Simulation summary

4H-SiC in P63mc, S on C's site next to vanadium (V, which isn't a vacancy) on Si's site, 4H polytype, charge +2, spin 1/2, on the quasi-cubic site of C and the quasi-cubic site of Si, about Cs symmetry, nucleus: Si with 4 C at 1.86 to 1.93 Å, 2.67 Å from the atom with the most spin, mean of 2 alike; DD-PBE0 on HSE06 geometries; net spin on the atom (in its Voronoi cell): 0.014 electrons
o-hafnium oxide in Pca2_1, Y at the Hf position neighboring H at an interstitial site, charge -1, spin 1/2, about C1 symmetry, nucleus: Y with 7 O at 2.19 to 2.36 Å and 1 H at 2.39 Å, part of the defect, 2.39 Å from the atom with the most spin; HSE06 (remark: this charge is never the stable one; the electron may be partly the host's own); net spin on the atom (in its Voronoi cell): -0.004 electrons; net s spin on the atom (in its PAW sphere): -0.001 electrons; net p spin on the atom (in its PAW sphere): -0.004 electrons; net d spin on the atom (in its PAW sphere): -0.006 electrons; net f spin on the atom (in its PAW sphere): 0.001 electrons
wurtzite GaN in P63mc, interstitial Au, charge +2, spin 1/2, about Cs symmetry, nucleus: Au with 2 N at 1.90 to 2.08 Å and 2 Ga at 2.33 to 2.42 Å, part of the defect, 1.9 Å from the atom with the most spin; HSE06; net spin on the atom (in its Voronoi cell): 0.101 electrons; net s spin on the atom (in its PAW sphere): -0.007 electrons; net p spin on the atom (in its PAW sphere): -0.001 electrons; net d spin on the atom (in its PAW sphere): 0.103 electrons
baddeleyite (zirconia), Ta at the Zr position neighboring an O interstitial, charge 0, spin 1/2, about C1 symmetry, nucleus: Ta with 7 O at 1.94 to 2.31 Å, part of the defect, 3.73 Å from the atom with the most spin; r²SCAN on HSE06 geometries (remark: this charge is never the stable one); net spin on the atom (in its Voronoi cell): -0.001 electrons
diamond cubic Si in Fd-3m, Ga on Si's site next to interstitial Cr, charge +1, spin 2, about Cs symmetry, nucleus: Si with 3 Si at 2.34 to 2.39 Å, 1 Ga at 2.45 Å and 1 Cr at 2.76 Å, 2.76 Å from the atom with the most spin; r²SCAN on HSE06 geometries; net spin on the atom (in its Voronoi cell): 0.065 electrons
ordered Hf0.5Zr0.5O2 in Pc, Sc at the Hf position neighboring Ta at the Hf position, polar orthorhombic phase, Hf and Zr in alternate (001) planes, charge -1, spin 1/2, about C1 symmetry, nucleus: Hf with 7 O at 2.04 to 2.27 Å, 3.79 Å from the atom with the most spin; DD-PBE0 on HSE06 geometries; net spin on the atom (in its Voronoi cell): 0.005 electrons
3C-gallium phosphide, Te at the P position neighboring a missing P atom, charge +1, spin 1/2, about C1 symmetry, nucleus: Te with 4 Ga at 2.62 to 2.89 Å, part of the defect, 4.24 Å from the atom with the most spin; HSE06 (remark: this charge is never the stable one); net spin on the atom (in its Voronoi cell): 0.011 electrons; net s spin on the atom (in its PAW sphere): 0.002 electrons; net p spin on the atom (in its PAW sphere): 0.008 electrons
zinc-blende gallium arsenide, N at the As position neighboring Se at the As position, charge 0, spin 1/2, about Cs symmetry, nucleus: Ga with 1 N at 2.04 Å, 2 As at 2.50 Å and 1 Se at 2.70 Å, with the most spin; PBEsol on HSE06 geometries (remark: this charge is never the stable one; the cell is far too small for this state); net spin on the atom (in its Voronoi cell): 0.064 electrons
hafnium silicate (HfSiO4) in I4_1/amd, Ti at the Hf position neighboring a missing O atom, charge +1, spin 1/2, about Cs symmetry, nucleus: Hf with 8 O at 2.11 to 2.27 Å, 3.62 Å from the atom with the most spin; r²SCAN on HSE06 geometries; net spin on the atom (in its Voronoi cell): 0.003 electrons
wurtzite aluminum nitride in P6_3mc, O at the N position neighboring Zr at the Al position, charge 0, spin 1, about Cs symmetry, nucleus: Zr with 4 N at 2.10 to 2.69 Å and 1 O at 2.21 Å, part of the defect and with the most spin; DD-PBE0 on HSE06 geometries (remark: the ground state is unsure); net spin on the atom (in its Voronoi cell): 1.052 electrons